DFT results

Sr6N2Te3 (I4/mmm) by r²SCAN+rVV10 shifted to the HSE06 gap => refractive index at 589 nm (across c) 2.58, refractive index at 589 nm (along c) 2.66
tetragonal InAg2BS4 (I-4) by r²SCAN shifted to the HSE06 gap => refractive index at 589 nm (across c) 2.75, refractive index at 589 nm (along c) 2.73